Calculated properties

tetragonal Hf2Ni2Au (P4/mbm, No. 127), -3% biaxial strain in the (100) plane, other dimensions held by r2SCAN → density of states N(E) averaged over approximately EF ± 0.2 eV 0.447 states/eV per atom, mean in-plane normal stress in the tension-positive convention -13.94 GPa